formula, system, method, remark, result
bare (110)-oriented tantalum surface, "N atom (in C6H18N3Si; bonded to 2 C and Si) of reacted SiH(NMe2)3 (split into C6H18N3Si (on Ta) and H (on Ta)), surface concentration Γ = 0.81 nm⁻²", r2SCAN+rVV10, other products may be lower, nitrogen–carbon bond length 1.45 Å; nitrogen–silicon bond length 1.73 Å; height above the topmost non-hydrogen atom of the adsorbate-free surface 3.8 Å
clean TiN(100), "N atom (in C2H6N; bonded to 2 C, and to Ti of the surface) of the adsorbed product of the step Hf(NMe2)3* → Hf(NMe2)2* + NMe2* (earlier: Hf(NMe2)4 dissociates at its bond to NMe2), surface concentration Γ = 0.86 nm⁻²", r2SCAN+rVV10, the program warned about the relaxation's electronic state; the product may have lower forms, nitrogen–carbon bond length 1.44 Å; nitrogen–titanium bond distance to the surface 1.97 Å; height above the topmost non-hydrogen atom of the adsorbate-free surface 2.1 Å